Calculated properties

compound  system  theory  remark  result
H2O adsorbate on the (0001) surface of α-quartz SiO2 with a geminal silanol coverage of 9.7 per nm²  adsorbed as the whole molecule, 0.70 per square nanometre  r2SCAN+rVV10  -  deformation energy of the surface 0.27 eV; deformation energy of the adsorbate 0.01 eV; interaction energy of the deformed adsorbate and surface -0.81 eV; nonlocal dispersion term of the adsorption energy -0.07 eV; zero-point energy change on adsorption 0.10 eV; highest harmonic wavenumber of the adsorbate 3864 cm-1
atomic Cl adsorbed on amorphous Si3N4 with 4.3 NH2 and 4.3 NH per nm²  coverage 0.86 per nm²  r2SCAN+rVV10  one small patch, and a learned potential made the glass; the surface is metastable, as it has a lower form; a bond of the surface opens  deformation energy of the surface 2.82 eV; interaction energy of the deformed adsorbate and surface -5.27 eV; nonlocal dispersion term of the adsorption energy -0.16 eV; zero-point energy change on adsorption 0.04 eV; highest harmonic wavenumber of the adsorbate 525 cm-1
GaEt3 adsorbed on bare Si(100), with buckled dimers (p(2×2))  coverage 0.85 per nm², intact  r2SCAN+rVV10  at best metastable, as a reacted form is lower in r2SCAN+rVV10  deformation energy of the surface 0.15 eV; deformation energy of the adsorbate 0.59 eV; interaction energy of the deformed adsorbate and surface -2.11 eV; nonlocal dispersion term of the adsorption energy -0.52 eV
In(EtCp) adsorbed on hydroxylated α-Al2O3(0001), with 15.3 bridging OH per nm²  coverage 0.73 per nm², intact  r2SCAN+rVV10  -  deformation energy of the surface 0.03 eV; deformation energy of the adsorbate 0.05 eV; interaction energy of the deformed adsorbate and surface -0.81 eV; nonlocal dispersion term of the adsorption energy -0.44 eV
pyridine adsorbed on bare TiN(100)  adsorbed as the whole molecule, 0.86 per square nanometre  r2SCAN+rVV10  -  deformation energy of the surface 1.18 eV; deformation energy of the adsorbate 1.52 eV; interaction energy of the deformed adsorbate and surface -4.04 eV; nonlocal dispersion term of the adsorption energy -0.54 eV
atomic O adsorbed on aminated monoclinic HfO2(001), with 3.8 bridging NH2 and 3.8 bridging OH per nm²  areal density of adsorbates: 0.95 nm⁻²  r2SCAN+rVV10  the surface is metastable, as it has a lower form; at best metastable, as a reacted form is lower in r2SCAN+rVV10; a bond of the surface opens  deformation energy of the surface 1.03 eV; interaction energy of the deformed adsorbate and surface -4.12 eV; nonlocal dispersion term of the adsorption energy -0.07 eV; zero-point energy change on adsorption 0.10 eV; highest harmonic wavenumber of the adsorbate 1053 cm-1
benzene adsorbed on bare CoSi2(111), ending in a Si-Co-Si trilayer  adsorbed as the whole molecule, 0.91 per square nanometre  r2SCAN+rVV10  -  deformation energy of the surface 1.09 eV; deformation energy of the adsorbate 3.67 eV; interaction energy of the deformed adsorbate and surface -5.81 eV; nonlocal dispersion term of the adsorption energy -0.63 eV
CF3 on the 0.25 ML hcp-O (2×2) precovered Ru(0001) surface  adsorbed as the whole molecule, 0.99 per square nanometre  r2SCAN+rVV10  -  deformation energy of the surface 0.04 eV; deformation energy of the adsorbate 0.37 eV; interaction energy of the deformed adsorbate and surface -2.69 eV; nonlocal dispersion term of the adsorption energy -0.31 eV; zero-point energy change on adsorption 0.02 eV; highest harmonic wavenumber of the adsorbate 1026 cm-1
acetic acid adsorbed on a free sheet of graphene  adsorbed as the whole molecule, 0.77 per square nanometre  r2SCAN+rVV10  -  deformation energy of the surface 0.00 eV; deformation energy of the adsorbate 0.00 eV; interaction energy of the deformed adsorbate and surface -0.33 eV; nonlocal dispersion term of the adsorption energy -0.20 eV
EtOH adsorbed on fluorinated wurtzite ZnO(10-10), with 11.9 F per nm²  coverage 0.75 per nm², intact  r2SCAN+rVV10  the surface is metastable, as it has a lower form  deformation energy of the surface 0.54 eV; deformation energy of the adsorbate 0.08 eV; interaction energy of the deformed adsorbate and surface -1.75 eV; nonlocal dispersion term of the adsorption energy -0.25 eV
SiH3(NEt2) adsorbed on bare Cu(111)  adsorbed as the whole molecule, 1.14 per square nanometre  r2SCAN+rVV10  -  deformation energy of the surface 0.13 eV; deformation energy of the adsorbate 1.40 eV; interaction energy of the deformed adsorbate and surface -2.88 eV; nonlocal dispersion term of the adsorption energy -0.65 eV
SiHMe3 adsorbed on Mo(110), with half a layer of O in threefold hollows (2×1)  adsorbed as the whole molecule, 0.89 per square nanometre  r2SCAN+rVV10  at best metastable, as a reacted form is lower in r2SCAN+rVV10  deformation energy of the surface 0.07 eV; deformation energy of the adsorbate 0.13 eV; interaction energy of the deformed adsorbate and surface -1.14 eV; nonlocal dispersion term of the adsorption energy -0.45 eV
BF3 on the bare (101) surface of anatase TiO2  adsorbed as the whole molecule, 0.86 per square nanometre  r2SCAN+rVV10  -  deformation energy of the surface 0.56 eV; deformation energy of the adsorbate 1.99 eV; interaction energy of the deformed adsorbate and surface -3.71 eV; nonlocal dispersion term of the adsorption energy -0.20 eV; zero-point energy change on adsorption 0.02 eV; highest harmonic wavenumber of the adsorbate 1295 cm-1
CoCp(CO)2 adsorbed on bare Rh(111)  coverage 1.01 per nm², intact  r2SCAN+rVV10  at best metastable, as a reacted form is lower in r2SCAN+rVV10  deformation energy of the surface 0.29 eV; deformation energy of the adsorbate 2.45 eV; interaction energy of the deformed adsorbate and surface -6.01 eV; nonlocal dispersion term of the adsorption energy -0.84 eV
PH3 adsorbed on Ge(100)-(2×1), with one OH and one H on each dimer, and every OH on the same side of the row  coverage 0.78 per nm², intact  r2SCAN+rVV10  -  deformation energy of the surface 0.03 eV; deformation energy of the adsorbate 0.01 eV; interaction energy of the deformed adsorbate and surface -0.38 eV; nonlocal dispersion term of the adsorption energy -0.12 eV; zero-point energy change on adsorption 0.05 eV; highest harmonic wavenumber of the adsorbate 2449 cm-1
trisilylamine adsorbed on bare θ-TaN(0001), ending in Ta  coverage 1.12 per nm², intact  r2SCAN+rVV10  the surface is metastable, as it has a lower form; at best metastable, as a reacted form is lower in r2SCAN+rVV10  deformation energy of the surface 0.12 eV; deformation energy of the adsorbate 4.66 eV; interaction energy of the deformed adsorbate and surface -12.74 eV; nonlocal dispersion term of the adsorption energy -0.79 eV